Simulation summary

Task: estimate the PBE+D3(BJ) result for a nanosheet of 3R-Nb2CS2 (2L).
Answer: mean density of states in a window of roughly ±0.2 eV centred on E_F 0.304 states/eV per atom

Task: estimate the rev-vdW-DF2 result for Mo-site Cr (Cr(Mo)) in MoWSe3Te [P3m1] (substituted fraction x = 1/4) (remark: doubtful).
Answer: calculated max. energy gap near E_F 0.654 eV and calculated energy separation between the highest filled and lowest empty states 0.654 eV

Q: What does DFT (r2SCAN) give for a (001)-oriented ordered Ge0.5Si0.5O2 surface [P2_1/c] (9.3-Å-thick slab)?
A: The electron affinity (EA) is 4.27 eV.

Task: estimate the rev-vdW-DF2 result for a nanosheet of ZrHf2S2Se4 [Cm] (2L) (remark: doubtful).
Answer: electron band mass 0.34 m_e